Simulation summary

- Ba2SrTi3O9 (space group P-3m1): vdW-DF-C09 theoretical Eg (direct) 1.979 eV